{"compound": "short-circuited RuO2(100)/Hf0.5Zr0.5O2(001)/RuO2(100) capacitor with a polar Pca2_1 film and O-terminated electrodes", "system": "8 cation planes thick, ordered alloy, rutile RuO2 strained to fit the film, abrupt single-domain model, polarization counted from cubic fluorite, with 1/2 N added for each outermost cation at its top interface, polarized away from the top interface, at the interface that the polarization points away from", "method": "r2SCAN+rVV10", "remark": "not checked against measurements; the film reconstructed here", "areal density of N-N bonds [per nm²]": 1.3, "shortest length of N-N bonds [Å]": 1.13, "mean length of N-N bonds [Å]": 1.13, "areal density of O-N bonds [per nm²]": 1.3, "shortest length of O-N bonds [Å]": 1.23, "mean length of O-N bonds [Å]": 1.23}